DFT results

Ge2SiN4 (R3m), In substituting for Si (6-fold site), 1 in 4 | PBEsol | lattice constant a 5.789 Å | lattice constant c 14.21 Å | average distance from the impurity site to the 6 nearest atoms 2.151 Å | atomic volume change ΔΩ/Ω0 4.603 %
AlBP2 (P-6m2, no. 187) | rVV10 | lattice constant a 3.653 Å | lattice constant c 7.535 Å | ρ 1.902 g/cm^3 | mean nearest-neighbor separation 2.109 Å | mean interatomic distance between phosphorus and its 3 nearest neighbouring atoms 2.109 Å
Pb3GeSi3C5 (P3m1) | PBE | lattice constant a 3.560 Å | lattice constant c 17.80 Å
In2SeS (P3m1, no. 156) | PBE+D3(BJ) | lattice constant a 3.948 Å | lattice constant c 16.26 Å | ρ 5.154 g/cm^3 | mean nearest-neighbor separation 2.592 Å | average spacing between adjacent layers 8.132 Å
BaCaCd4Sb4 (P2/m), Ga substituting for Cd (7-fold site), 12.5% Ga | PBE | lattice constant a 7.811 Å | unit-cell parameter b 4.833 Å | lattice constant c 8.312 Å | average distance from the impurity site to the 7 nearest atoms 3.111 Å | atomic volume change ΔΩ/Ω0 -0.278 %
zinc blende indium monoantimonide, phosphorus dopant on an antimony site (P_Sb), substitution level 1/16 | PBEsol | lattice constant a 6.480 Å | average distance from the impurity site to the 4 nearest atoms 2.597 Å | atomic volume change ΔΩ/Ω0 -1.914 %
GeSiS4 (I-4, no. 82), phosphorus dopant on a sulfur site (P_S), substitution level 1/20 | PBEsol | lattice constant a 5.493 Å | lattice constant c 8.919 Å | average distance from the impurity site to the 2 nearest atoms 2.287 Å | atomic volume change ΔΩ/Ω0 -0.660 %
Ga4TeSe3 (P3m1, no. 156), phosphorus dopant on a selenium site (P_Se) (site 2 of 3), substitution level 1/12 | PBE+D3(BJ) | lattice constant a 3.845 Å | lattice constant c 15.97 Å | average distance from the impurity site to the 3 nearest atoms 2.345 Å | atomic volume change ΔΩ/Ω0 -1.825 %